DFT results

## WSSe [R3m], sheet, 5 layers
PBE+D3(BJ) results
remark: doubtful
E_vac − EF: 5.6 eV

## Ti2Ag [I4/mmm], (001) surface, 17.8 Å film
DFT (LDA) results
E_vac − EF: 4.3 eV

## ThReB4 [Cmmm, no. 65], (010) face, 4.8 Å thin film
DFT-r2SCAN results
calculated band gap Eg: 0.0 eV

## MgZn2S3 [Cm, no. 8], (010) face, 17.2 Å thin film
DFT-PBE results
remark: doubtful: it includes the strain energy of another functional's geometry
surface energy σ: 0.5 J m⁻²

## MgGeNSb [P3m1, no. 156], neutral Ge_i center, 36 atoms per supercell
DFT (LDA) results
density of states within about 0.4 eV of the Fermi energy: 0.144 states/eV per atom

## TiCrC2 [R-3m, no. 166], (11-20) face, 7.3 Å thin film
DFT-PBE results
remark: doubtful
density of states within about 0.2 eV of the Fermi energy: 0.564 states/eV per atom

## PdPtTe2 [R3m, no. 160], (11-20) face, 6.0 Å thin film
DFT-PBE results
density of states within about 0.2 eV of the Fermi energy: 0.616 states/eV per atom

## K9Te3H2F [P-3m1, no. 164]
PET-MAD-S 1.6 (machine-learned potential) results
bulk elastic modulus: 19 GPa